With r2SCAN+rVV10, we obtain for tetragonal (P42/nmc) Hf0.5Zr0.5O2 with Pb on 9.38% of the cation sites and compensating vacancies on 4.69% of the O sites (stress-free, one quasi-random Zr15Hf14Pb3O61 cell) (remark: this method missed its lab check; the tetragonal cell is distorted, and is tetragonal only on average) a ⟨ε^S⟩, static relative permittivity of 28.5, a smallest principal component of the clamped static dielectric tensor of 24.4, a middle eigenvalue of the static dielectric tensor at fixed strain of 29.4 and a highest principal component of the static clamped-strain permittivity of 31.8.
With HSE06, we obtain for tetragonal (P42/nmc) HfO2 with Zn on 9.38% of the cation sites and compensating vacancies on 4.69% of the O sites (stress-free, one quasi-random Hf29Zn3O61 cell) (remark: the same calculation in r2SCAN+rVV10 missed its lab check; the tetragonal cell is distorted, and is tetragonal only on average) a ⟨ε^S⟩, static relative permittivity of 23.6, a smallest principal component of the clamped static dielectric tensor of 20.9, a middle eigenvalue of the static dielectric tensor at fixed strain of 23.9 and a highest principal component of the static clamped-strain permittivity of 25.9.
With r2SCAN+rVV10, we obtain for the P21/c monoclinic phase of ZrO$_{2}$ with Ti dopants occupying 12.5% of cation sites (stress-free, Zr$_{28}$Ti$_{4}$O$_{64}$ SQS supercell, one configuration) a ⟨ε^S⟩, static relative permittivity of 22.4, a smallest principal component of the clamped static dielectric tensor of 17.2, a middle eigenvalue of the static dielectric tensor at fixed strain of 24.0 and a highest principal component of the static clamped-strain permittivity of 25.9.
With PBEsol, we obtain for tetragonal (P42/nmc) ZrO$_{2}$ doped with Sn on 6.25% of the cation sites, plus uncompensated vacancies on 1.56% of the O sites (stress-free, Zr$_{30}$Sn$_{2}$O$_{63}$ SQS supercell, one configuration) (remark: the same calculation in r2SCAN+rVV10 missed its lab check) a ⟨ε^S⟩, static relative permittivity of 51.8, a smallest principal component of the clamped static dielectric tensor of 20.4, a middle eigenvalue of the static dielectric tensor at fixed strain of 64.2 and a highest principal component of the static clamped-strain permittivity of 70.6.
Calculations on polar orthorhombic (Pca21) HfO$_{2}$ with Gd on 6.25% of the cation sites and compensating vacancies on 1.56% of the O sites ((001) film, biaxial strain ε = +1%, one quasi-random cation arrangement in a Hf$_{30}$Gd$_{2}$O$_{63}$ cell) with LDA (remark: not checked against measurements) yield a ⟨ε^S⟩, static relative permittivity of 22.2, a static dielectric constant perpendicular to the film plane at constant strain of 22.5, a ⟨ε$_{∞}$⟩ of 5.10, a clamped static relative permittivity along a (long axis) of 19.8, a static dielectric constant along b at fixed strain of 24.4 and a static dielectric constant along the polar c axis at fixed strain of 22.5.
Calculations on anatase-phase TiO$_{2}$ in which tin replaces 1 of the titanium atoms in 8 formula units (single-domain P-42m film, (001) orientation, biaxial strain of 0%, a ≤ b along the ideal anatase axes, fixed cell at 0 K) with r2SCAN+rVV10 with PBEsol's Born charges and ε∞ (remark: this method missed its lab check) yield a mean zero-frequency dielectric permittivity ε(0) of 44.7, a static out-of-plane permittivity of 23.8, a static dielectric constant along a of 55.1, a static dielectric constant along b of 55.1 and a static dielectric tensor component ε$_{cc}$ of 23.8.
With r2SCAN+rVV10, we obtain for tetragonal P42/nmc ZrO$_{2}$ with Y and Nb substituting 3.12% and 3.12% of the cations, respectively (stress-free, Zr$_{30}$YNbO$_{64}$ SQS supercell, one configuration) (remark: this method missed its lab check) a ⟨ε^S⟩, static relative permittivity of 48.0, a smallest principal component of the clamped static dielectric tensor of 18.9, a middle eigenvalue of the static dielectric tensor at fixed strain of 60.6 and a highest principal component of the static clamped-strain permittivity of 64.7.
With LDA, we obtain for tetragonal P42/nmc HfO$_{2}$ with Lu and Ta substituting 6.25% and 6.25% of the cations, respectively (stress-free, Hf$_{28}$Lu$_{2}$Ta$_{2}$O$_{64}$ SQS supercell, one configuration) (remark: the same calculation in r2SCAN+rVV10 missed its lab check; functionals disagree widely) a ⟨ε^S⟩, static relative permittivity of 55.0, a smallest principal component of the clamped static dielectric tensor of 20.6, a middle eigenvalue of the static dielectric tensor at fixed strain of 67.0 and a highest principal component of the static clamped-strain permittivity of 77.5.
With PBEsol, we obtain for P21/c Hf$_{0.5}$Zr$_{0.5}$O$_{2}$ with 6.25% of the cations replaced by Al, charge-balanced by O vacancies at 1.56% site concentration (film constrained in plane to the (111) net of the polar phase, biaxially strained by +1%, own lowest-energy orientation, alloy modeled by one Hf$_{15}$Zr$_{15}$Al$_{2}$O$_{63}$ SQS) (remark: not checked against measurements; the monoclinic phase is strongly distorted; linear only in small fields) a ⟨ε^S⟩, static relative permittivity of 32.8, an out-of-plane static dielectric constant at constant strain, long axis about 55° and twofold axis about 55° off the film normal, the normal lying in its acute angle of 25.0, a smallest principal component of the clamped static dielectric tensor of 18.6, a middle eigenvalue of the static dielectric tensor at fixed strain of 26.5 and a highest principal component of the static clamped-strain permittivity of 53.2.
With r2SCAN, we obtain for HfO$_{2}$ in the tetragonal P42/nmc structure with Y replacing 6.25% of the cations, charge-balanced by vacancies on 1.56% of the O sites (film constrained in plane to the (001) net of the polar phase, biaxially strained by -3%, own lowest-energy orientation, alloy modeled by one Hf$_{30}$Y$_{2}$O$_{63}$ SQS) (remark: the same calculation in r2SCAN+rVV10 missed its lab check) a ⟨ε^S⟩, static relative permittivity of 48.8, an out-of-plane static permittivity at constant strain, with the four-fold axis perpendicular to the film of 18.6, a smallest principal component of the clamped static dielectric tensor of 18.6, a middle eigenvalue of the static dielectric tensor at fixed strain of 59.5 and a highest principal component of the static clamped-strain permittivity of 68.4.
With PBEsol, we obtain for polar orthorhombic ZrO$_{2}$ (space group 29) with a cation-site Ce fraction of 6.25% ((111) film, biaxial strain ε = -2%, one quasi-random cation arrangement in a Zr$_{30}$Ce$_{2}$O$_{64}$ cell) (remark: not checked against measurements) a ⟨ε^S⟩, static relative permittivity of 26.9, a static dielectric constant perpendicular to the film plane at constant strain of 28.1, a ⟨ε$_{∞}$⟩ of 5.68, a clamped static relative permittivity along a (long axis) of 22.6, a static dielectric constant along b at fixed strain of 28.2 and a static dielectric constant along the polar c axis at fixed strain of 29.7.
Calculations on an anatase cell of 8 TiO$_{2}$ units with erbium replacing 1 of the titanium atoms and 1 H in the interstices (lowest in energy of the arrangements tried, relaxed to σ$_{ij}$ = 0, P1 space group, ideal anatase frame with a ≤ b, one domain, fixed-strain response at 0 K) with PBEsol (remark: the same calculation in r2SCAN+rVV10 missed its lab check; functionals disagree over twofold along one direction; functionals disagree on whether it's polar; the cell is polar, so this may be a frozen ferroelectric's response) yield a mean zero-frequency dielectric permittivity ε(0) of 62.3, a static dielectric constant along a of 47.6, a static dielectric constant along b of 114 and a static dielectric tensor component ε$_{cc}$ of 25.3.
Calculations on P21/c HfO$_{2}$ with 12.5% of the cations replaced by Sc, charge-balanced by O vacancies at 3.12% site concentration (film constrained in plane to the (001) net of the polar phase, biaxially strained by -2%, own lowest-energy orientation, alloy modeled by one Hf$_{28}$Sc$_{4}$O$_{62}$ SQS) with PBEsol (remark: not checked against measurements) yield a ⟨ε^S⟩, static relative permittivity of 16.9, a static permittivity normal to the film at fixed strain, with its long axis along the film's normal and its twofold axis in the film's plane of 15.3, a ⟨ε$_{∞}$⟩ of 4.91, a smallest principal component of the clamped static dielectric tensor of 14.7, a middle eigenvalue of the static dielectric tensor at fixed strain of 17.8 and a highest principal component of the static clamped-strain permittivity of 18.2.
Calculations on monoclinic P21/c Hf$_{0.5}$Zr$_{0.5}$O$_{2}$ with 12.5% of the cation sites substituted by Mo and 6.25% left vacant for charge compensation (stress-free, Zr$_{14}$Hf$_{12}$Mo$_{4}$O$_{64}$ SQS supercell, one configuration) with r2SCAN+rVV10 yield a ⟨ε^S⟩, static relative permittivity of 20.5, a smallest principal component of the clamped static dielectric tensor of 16.5, a middle eigenvalue of the static dielectric tensor at fixed strain of 22.5 and a highest principal component of the static clamped-strain permittivity of 22.7.
Calculations on tetragonal (P42/nmc) HfO2 with Gd on 6.25% of the cation sites and compensating vacancies on 1.56% of the O sites (stress-free, one quasi-random Hf30Gd2O63 cell) with LDA (remark: the same calculation in r2SCAN+rVV10 missed its lab check; the cell is held, and may deform if free; functionals disagree widely) yield a ⟨ε^S⟩, static relative permittivity of 42.1, a smallest principal component of the clamped static dielectric tensor of 22.5, a middle eigenvalue of the static dielectric tensor at fixed strain of 46.2 and a highest principal component of the static clamped-strain permittivity of 57.5.
With PBEsol, we obtain for SrTiO$_{3}$ (perovskite, 4 f.u.) with Ta-for-Ti substitution (×2) and Sr vacancy (×1) (lowest-energy configuration found, zero stress, space group C2, pseudocubic axes a ≤ b ≤ c, single-domain response at 0 K and constant strain) (remark: the same calculation in r2SCAN+rVV10 missed its lab check; a very soft mode makes the permittivity uncertain along one axis; the cell is polar, so this may be a frozen ferroelectric's response; omits the quantum motion that keeps real SrTiO3 non-polar) a mean zero-frequency dielectric permittivity ε(0) of 319, a static dielectric constant along a of 476, a static dielectric constant along b of 305 and a static dielectric tensor component ε$_{cc}$ of 176.
With r2SCAN, we obtain for P21/c HfO$_{2}$ with 12.5% of the cations replaced by Gd, charge-balanced by O vacancies at 3.12% site concentration (stress-free, Hf$_{28}$Gd$_{4}$O$_{62}$ SQS supercell, one configuration) a ⟨ε^S⟩, static relative permittivity of 17.8, a smallest principal component of the clamped static dielectric tensor of 15.3, a middle eigenvalue of the static dielectric tensor at fixed strain of 18.2 and a highest principal component of the static clamped-strain permittivity of 19.8.
With r2SCAN+rVV10, we obtain for tetragonal P42/nmc Hf$_{0.5}$Zr$_{0.5}$O$_{2}$ with La and Ta substituting 12.5% and 12.5% of the cations, respectively (stress-free, Hf$_{12}$Zr$_{12}$La$_{4}$Ta$_{4}$O$_{64}$ SQS supercell, one configuration) (remark: this method missed its lab check; the tetragonal cell is distorted, and is tetragonal only on average; the atoms moved further after the cell was relaxed, which leaves some stress) a ⟨ε^S⟩, static relative permittivity of 32.7, a smallest principal component of the clamped static dielectric tensor of 26.4, a middle eigenvalue of the static dielectric tensor at fixed strain of 34.5 and a highest principal component of the static clamped-strain permittivity of 37.1.
With PBEsol, we obtain for rutile-structured TiO$_{2}$ with Y-for-Ti and F-for-O substitutions (1 and 1, respectively, per 8-f.u. supercell) (lowest-energy ordering found, stress-free Cm structure, ideal rutile setting with a ≤ b, clamped single-domain response at 0 K) (remark: the same calculation in r2SCAN+rVV10 missed its lab check; undoped rutile TiO2 comes out much too soft) a mean zero-frequency dielectric permittivity ε(0) of 61.1, a static dielectric constant along a of 61.0, a static dielectric constant along b of 61.0 and a static dielectric tensor component ε$_{cc}$ of 61.2.
With r2SCAN+rVV10, we obtain for Hf$_{0.5}$Zr$_{0.5}$O$_{2}$ in the tetragonal P42/nmc structure with Mg replacing 3.12% of the cations, charge-balanced by vacancies on 1.56% of the O sites (film constrained in plane to the (001) net of the polar phase, biaxially strained by 0%, own lowest-energy orientation, alloy modeled by one Zr$_{16}$Hf$_{15}$MgO$_{63}$ SQS) (remark: this method missed its lab check; the cell is held, and may deform if free; linear only in small fields) a ⟨ε^S⟩, static relative permittivity of 64.7, a static permittivity normal to the film at fixed strain, with its fourfold axis in the film's plane of 96.3, a smallest principal component of the clamped static dielectric tensor of 18.6, a middle eigenvalue of the static dielectric tensor at fixed strain of 73.0 and a highest principal component of the static clamped-strain permittivity of 102.6.
Calculations on rutile TiO$_{2}$–HfO$_{2}$ with (100) superlattice ordering (3 and 1 cation planes in turn, stress-free, space group P2, the ideal rutile cell's axes, single domain at 0 K and fixed strain) with r2SCAN+rVV10 with PBEsol's Born charges and ε∞ (remark: this method missed its lab check; the cell is polar, so this may be a frozen ferroelectric's response; undoped rutile TiO2 comes out much too soft) yield a mean zero-frequency dielectric permittivity ε(0) of 88.9, a static k value (out of plane) of 67.0, a static dielectric constant along a of 67.0, a static dielectric constant along b of 79.2 and a static dielectric tensor component ε$_{cc}$ of 121.
Calculations on monoclinic (P21/c) Hf0.5Zr0.5O2 with Ca on 6.25% of the cation sites and compensating vacancies on 3.12% of the O sites (clamped to the polar phase's (001) plane at -2% biaxial strain, in its own lowest orientation, one quasi-random Hf15Zr15Ca2O62 cell) with PBEsol (remark: not checked against measurements) yield a ⟨ε^S⟩, static relative permittivity of 18.1, a static permittivity normal to the film at fixed strain, with its long axis along the film's normal and its twofold axis in the film's plane of 15.7, a ⟨ε$_{∞}$⟩ of 5.03, a smallest principal component of the clamped static dielectric tensor of 15.4, a middle eigenvalue of the static dielectric tensor at fixed strain of 19.0 and a highest principal component of the static clamped-strain permittivity of 19.8.
With r2SCAN+rVV10, we obtain for Hf$_{0.5}$Zr$_{0.5}$O$_{2}$ in the tetragonal P42/nmc structure with La replacing 12.5% of the cations, charge-balanced by vacancies on 3.12% of the O sites (film constrained in plane to the (001) net of the polar phase, biaxially strained by +2%, own lowest-energy orientation, alloy modeled by one Hf$_{14}$Zr$_{14}$La$_{4}$O$_{62}$ SQS) (remark: this method missed its lab check; the tetragonal cell is distorted, and is tetragonal only on average) a ⟨ε^S⟩, static relative permittivity of 34.5, a static permittivity normal to the film at fixed strain, with its fourfold axis in the film's plane of 36.7, a smallest principal component of the clamped static dielectric tensor of 30.1, a middle eigenvalue of the static dielectric tensor at fixed strain of 34.1 and a highest principal component of the static clamped-strain permittivity of 39.4.
With LDA, we obtain for polar orthorhombic (Pca21) ZrO$_{2}$ with Lu on 6.25% of the cation sites and compensating vacancies on 1.56% of the O sites ((111) film, biaxial strain ε = 0%, one quasi-random cation arrangement in a Zr$_{30}$Lu$_{2}$O$_{63}$ cell) (remark: not checked against measurements) a ⟨ε^S⟩, static relative permittivity of 24.6, a static dielectric constant perpendicular to the film plane at constant strain of 24.4, a ⟨ε$_{∞}$⟩ of 5.41, a clamped static relative permittivity along a (long axis) of 20.9, a static dielectric constant along b at fixed strain of 26.1 and a static dielectric constant along the polar c axis at fixed strain of 26.8.